First-principles data

crystal & symmetry & case & measured & method & remark & result \\
\hline
Hf2Zr3Pb & #187 & point defect Ti(Zr) (next to 6 Hf and 6 Zr), 16.7% Ti substitution & - & GGA-PBE & - & density of states within about 0.4 eV of the Fermi level 0.939 states/eV per atom \\
zirconium(IV) nitride (Zr3N4) & #141 & point defect Va(Zr)[0] (4-fold site), 28-atom supercell & undoped Zr3N4 (cubic Th3P4 type, I-43d): band gap 1.6 eV (direct; spectroscopy combined with theory, soft X-ray spectroscopy) & HSEsol & - & calculated widest gap near the Fermi level 0.403 eV; calculated gap between filled and empty levels 0.000 eV; net spin moment of the cell 3.999 μB; largest spin moment on one atom 0.499 μB \\
B2 CoGa(110) & #221 & t_film = 10.2 Å & - & r2SCAN+rVV10 & - & calculated band gap 0.00 eV \\
1T-titanium(IV) sulfide & - & point defect S(i)[0], +1.5% biaxial strain in the (0001) plane, 27-atom supercell & - & vdW-DF-cx & doubtful: the average over energy may be far from the value at the Fermi level itself, and can even change the other way & density of states within about 0.4 eV of the Fermi level 0.207 states/eV per atom \\
hafnia (HfO2) & - & film, in (001) orientation,, t ≈ 8 Å, outermost Hf atoms replaced with V & - & GGA-PBE & - & ionization energy 4.89 eV \\
KSbS2(001) & #15 & t_film = 8.9 Å & - & GGA-PBEsol & - & ionization energy 4.54 eV \\
Na3As-type rubidium arsenide & - & - & - & WC & doubtful & density of states within about 0.2 eV of the Fermi level 0.089 states/eV per atom \\
PdNiSi2 & P21/m & (010) surface, 5.1 Å film & - & GGA-PBEsol & - & mean distance to the nearest neighbour 2.267 Å; distance between the film's outermost nuclei 3.347 Å; shortest distance between two atoms 2.204 Å \\
Zr3Ta2C5 & #12 & - & - & GGA-PBE & - & density of states within about 0.4 eV of the Fermi level 0.276 states/eV per atom \\
HfZr2TiO8 & #121 & titanium-site vanadium, 1/4 substitution & - & GGA-PBE & - & net spin moment of the cell 1 μB; largest spin moment on one atom 0.723 μB \\
TiSiC2 & #156 & point defect Va(Ti)[0] (site 3 of 3), 36-atom cell, μi = μi(pure element) & - & MACE-MPA-0 (machine-learned potential) & - & defect formation energy 5.87 eV \\
Ga6Te3Se2S & - & isolated sheet & - & HSE06@PBE & - & calculated band gap 1.87 eV \\
SiGeC2O8 & P1 & - & - & GGA-PBE & - & calculated band gap 4.92 eV \\
Sc3AlInN5 & #8 & - & - & TPSS & doubtful: it includes the strain energy of another functional's geometry & energy of formation -1.34 eV/atom \\
chalcopyrite copper aluminium diselenide(110) & - & t_film = 3.9 Å & bulk CuAlSe2 (chalcopyrite, I-42d): band gap 2.71 eV & LDA & - & calculated band gap 2.40 eV \\
Bi2O2Se & I4/mmm & (101) surface, 3.7 Å film & - & PW91 & - & calculated band gap 1.61 eV \\
HfSSe & #8 & isolated sheet, 1L & - & r2SCAN+D3(BJ) & - & electron affinity 5.00 eV \\
Sc2NiAl3 & P-3m1 & - & - & PET-OMat-S (machine-learned potential) & - & elastic Debye temperature 370.4 K \\
InGaSeS & P3m1 & - & - & LDA & - & calculated band gap 0.48 eV \\
Al2GaAs3 & #44 & - & - & MACE-MPA-0 (machine-learned potential) & - & energy of formation -0.44 eV/atom \\
Cd2NF & R-3m & (11-20) surface, 5.2 Å film & - & GGA-PBEsol & - & mean distance to the nearest neighbour 2.246 Å; distance between the film's outermost nuclei 3.343 Å; shortest distance between two atoms 2.159 Å \\
ordered Sn0.125Si0.875 & #156 & point defect Va(Si)[0] (site 1 of 7), 32-atom supercell & - & GGA-PBEsol & - & density of states within about 0.4 eV of the Fermi level 0.169 states/eV per atom \\
GeBiSbTe4 & - & isolated sheet & - & LAK & doubtful & electron affinity 4.40 eV \\
CaMnSi(100) & #129 & t_film = 3.9 Å & - & LDA & - & density of states within about 0.2 eV of the Fermi level 0.940 states/eV per atom; spin polarisation near the Fermi level -57.97 %; largest spin moment on one atom 2.683 μB \\